Calculated properties

Within PBEsol+DMFT, B2La2N2NiRh (P-4m2) is found to have a largest lasting moment of a d shell in the paramagnet of 0.063 μB and a largest instantaneous moment of a d shell of 1.222 μB. Within PBEsol+DMFT, a (110)-oriented surface of full-Heusler Fe2SiTi (8.0 Å film) is found to have a largest lasting moment of a d shell in the paramagnet of 0.450 μB, a largest instantaneous moment of a d shell of 1.776 μB and a mass enhancement of the quasiparticles of 1.452. Within PBEsol+DMFT, Pd-site Lu in CoO2Pd delafossite (1 in 7) is found to have a largest lasting moment of a d shell in the paramagnet of 0.136 μB and a largest instantaneous moment of a d shell of 1.019 μB. Within PBEsol+DMFT, Ir-site Mn in Fe7Ir (P4/mmm) (1 in 4) is found to have a largest lasting moment of a d shell in the paramagnet of 3.015 μB and a largest instantaneous moment of a d shell of 3.345 μB. A neutral vacancy on the Mn sublattice in BaCaMn2O5 (P4/mmm) (36-atom cell) was studied in PBEsol+DMFT (remark: not the ground state), where its largest lasting moment of a d shell in the paramagnet equals 3.786 μB and its largest instantaneous moment of a d shell equals 3.893 μB. Cs2NiCl5 (I4mm) was studied in PBEsol+DMFT, where its largest lasting moment of a d shell in the paramagnet equals 1.042 μB and its largest instantaneous moment of a d shell equals 1.389 μB. Within PBEsol+DMFT, a thin (10-10)-oriented layer of As2MnSc6 (about 12 Å thick (on the ordered crystal's own axes), with La for the outermost Sc) is found to have a largest lasting moment of a d shell in the paramagnet of 0.223 μB, a largest instantaneous moment of a d shell of 2.066 μB and a mass enhancement of the quasiparticles of 1.043. Within PBEsol+DMFT, a (10-10)-oriented surface of GaMn3 (P63/mmc) (13.2 Å film) (remark: not the ground state) is found to have a largest lasting moment of a d shell in the paramagnet of 2.646 μB and a largest instantaneous moment of a d shell of 3.095 μB. Within PBEsol+DMFT, the (110) surface of CoNi2Zn (P4/mmm) (3.6 Å film) is found to have a largest lasting moment of a d shell in the paramagnet of 1.682 μB and a largest instantaneous moment of a d shell of 1.877 μB. Within PBEsol+DMFT, a (100)-oriented surface of HfNb2Sn (P21/m) (4.2 Å film) is found to have a largest lasting moment of a d shell in the paramagnet of 0.173 μB, a largest instantaneous moment of a d shell of 1.787 μB and a mass enhancement of the quasiparticles of 1.077. Within PBEsol+DMFT, a (010)-oriented surface of Ni2P3Ti4 (Amm2) (5.4 Å film) is found to have a largest lasting moment of a d shell in the paramagnet of 0.479 μB, a largest instantaneous moment of a d shell of 1.692 μB and a mass enhancement of the quasiparticles of 1.367. Within PBEsol+DMFT, a thin (0001)-oriented layer of Al3Cr (about 9 Å thick) is found to have a largest lasting moment of a d shell in the paramagnet of 2.497 μB and a largest instantaneous moment of a d shell of 3.030 μB. A (10-11)-oriented surface of Co3Ge2 (R-3m) (4.2 Å film) was studied in PBEsol+DMFT, where its largest lasting moment of a d shell in the paramagnet equals 0.944 μB, its largest instantaneous moment of a d shell equals 1.618 μB and its mass enhancement of the quasiparticles equals 2.285. Within PBEsol+DMFT, CrFe5V (I4mm) is found to have a largest lasting moment of a d shell in the paramagnet of 2.010 μB and a largest instantaneous moment of a d shell of 2.446 μB. Within PBEsol+DMFT, Nb2CrFe3 (P63/mmc) is found to have a largest lasting moment of a d shell in the paramagnet of 0.734 μB and a largest instantaneous moment of a d shell of 2.132 μB. Within PBEsol+DMFT, Fe-site Be in L12 Fe3Ga (4.17% Be) is found to have a largest lasting moment of a d shell in the paramagnet of 1.721 μB and a largest instantaneous moment of a d shell of 2.284 μB.